Computed values

1. AlN (aluminium nitride), Hf-for-Al substitution (Hf_{Al}), charge 0, spin 1/2, about Cs symmetry, nucleus: Al with 4 N at 1.87 to 1.89 Å, 3.26 Å from the atom with the most spin: PBEsol on HSE06 geometries quadrupole coupling eQVzz/h of ²⁷Al 1.45 MHz, net spin on the atom (in its Voronoi cell) 0.011 electrons
2. alpha-Al2O3 [R-3c], F on O's site next to Ge on Al's site, charge -1, spin 1/2, about C1 symmetry, nucleus: Al with 6 O at 1.87 to 2.03 Å, 3.03 Å from the atom with the most spin: PBEsol on HSE06 geometries (remark: this charge is never the stable one) quadrupole coupling eQVzz/h of ²⁷Al 2.98 MHz, net spin on the atom (in its Voronoi cell) 0.048 electrons